DFT results

At the r2SCAN+rVV10 level, BiIn2GaS6 in P2_1/m (evaluated at temperature T = 300 K) shows a median vg (heat carriers, lowest-κ direction) of 1.5 km/s and a median τ of heat-carrying phonons along the direction of lowest κ of 37 ps.
According to r²SCAN, NaLiNb2O4 in P-3m1 (evaluated at temperature T = 300 K) has a median vg (heat carriers, lowest-κ direction) of 3.3 km/s and a median τ of heat-carrying phonons along the direction of lowest κ of 15 ps.
According to r²SCAN, SrSnS3 in Pnma (evaluated at temperature T = 300 K) has a median vg (heat carriers, lowest-κ direction) of 1.6 km/s and a median τ of heat-carrying phonons along the direction of lowest κ of 9.4 ps.
According to r2SCAN+U, LiCo2O4 in P2/m (evaluated at temperature T = 600 K) has a median vg (heat carriers, lowest-κ direction) of 2.1 km/s and a median τ of heat-carrying phonons along the direction of lowest κ of 3.0 ps.
According to r²SCAN, Pr2TiO5 in Pnma (at 300 K) has a v_median of heat carriers along the axis of largest κ of 2.6 km/s and a median heat-carrier lifetime in the most thermally conductive direction of 9.7 ps.
According to r2SCAN+rVV10, HfZrSeS5 in Pm (evaluated at temperature T = 600 K) has a median vg (heat carriers, lowest-κ direction) of 1.6 km/s and a median τ of heat-carrying phonons along the direction of lowest κ of 34 ps.
At the r²SCAN level, La3UO6Cl3 in P6_3/m (evaluated at temperature T = 300 K) shows a v_median of heat carriers along the axis of largest κ of 1.8 km/s and a median heat-carrier lifetime in the most thermally conductive direction of 4.8 ps.
At the r2SCAN+rVV10 level, Hg2GeO4 in Fddd (evaluated at temperature T = 600 K) shows a v_median of heat carriers along the axis of largest κ of 1.7 km/s and a median heat-carrier lifetime in the most thermally conductive direction of 3.6 ps.
According to r2SCAN+rVV10, NiGeSe3 in C2/m (at 300 K) has a v_median of heat carriers along the axis of largest κ of 2.5 km/s and a median heat-carrier lifetime in the most thermally conductive direction of 13 ps.
According to r2SCAN+rVV10, Ca2GaSbSe5 in Cmc21 (at 300 K) has a v_median of heat carriers along the axis of largest κ of 1.3 km/s and a median heat-carrier lifetime in the most thermally conductive direction of 3.0 ps.
At the r²SCAN level, Cu2OCl2 in Fddd (at 300 K) shows a v_median of heat carriers along the axis of largest κ of 2.0 km/s and a median heat-carrier lifetime in the most thermally conductive direction of 6.8 ps.
According to r2SCAN+rVV10, Sr2AlGeP in P2_1/m (evaluated at temperature T = 600 K) has a v_median of heat carriers along the axis of largest κ of 1.7 km/s and a median heat-carrier lifetime in the most thermally conductive direction of 3.4 ps.
According to r2SCAN+rVV10, AlSiSe3 in P-31m (at 600 K) has a v_median of heat carriers along the axis of largest κ of 2.6 km/s and a median heat-carrier lifetime in the most thermally conductive direction of 7.3 ps.
At the r²SCAN level, Zn3GaRhO6 in R3m (at 600 K) shows a v_median of heat carriers along the axis of largest κ of 2.5 km/s and a median heat-carrier lifetime in the most thermally conductive direction of 8.1 ps.
According to r2SCAN+rVV10, AgS2 in C2/m (evaluated at temperature T = 300 K) has a median vg (heat carriers, lowest-κ direction) of 1.1 km/s and a median τ of heat-carrying phonons along the direction of lowest κ of 19 ps.
According to r²SCAN, Y(CN2)F in P2_1/m (evaluated at temperature T = 300 K) has a median vg (heat carriers, lowest-κ direction) of 2.1 km/s and a median τ of heat-carrying phonons along the direction of lowest κ of 7.4 ps.
At the r2SCAN+rVV10 level, RbSn4S8 in C2/m (evaluated at temperature T = 300 K) shows a median vg (heat carriers, lowest-κ direction) of 1.0 km/s and a median τ of heat-carrying phonons along the direction of lowest κ of 16 ps.
According to r2SCAN+rVV10, KPt2Se3 in R-3m (evaluated at temperature T = 300 K) has a v_median of heat carriers along the axis of largest κ of 1.4 km/s and a median heat-carrier lifetime in the most thermally conductive direction of 34 ps.
According to r2SCAN+rVV10, GeS in P3m1 (at 300 K) has a median vg (heat carriers, lowest-κ direction) of 1.2 km/s and a median τ of heat-carrying phonons along the direction of lowest κ of 11 ps.
According to r2SCAN+U, ZnCo4O8 in C2/m (at 600 K) has a v_median of heat carriers along the axis of largest κ of 3.3 km/s and a median heat-carrier lifetime in the most thermally conductive direction of 1.0 ps.
According to r²SCAN, BaZnTe2O7 in Ama2 (evaluated at temperature T = 300 K) has a v_median of heat carriers along the axis of largest κ of 2.1 km/s and a median heat-carrier lifetime in the most thermally conductive direction of 7.5 ps.
At the r²SCAN level, YGe2 in Cmmm (evaluated at temperature T = 300 K) shows a median vg (heat carriers, lowest-κ direction) of 1.5 km/s and a median τ of heat-carrying phonons along the direction of lowest κ of 7.1 ps.
According to r2SCAN+rVV10, CsTmZnSe3 in Cmcm (evaluated at temperature T = 300 K) has a v_median of heat carriers along the axis of largest κ of 1.2 km/s and a median heat-carrier lifetime in the most thermally conductive direction of 10 ps.
According to r²SCAN, SrPdTeO6 in P312 (evaluated at temperature T = 300 K) has a median vg (heat carriers, lowest-κ direction) of 1.6 km/s and a median τ of heat-carrying phonons along the direction of lowest κ of 15 ps.